crystal; symmetry; functional; ΔHf [eV/atom]
monoclinic Pb2Zn2SSe3; No. 6; DFT (PBEsol); -0.46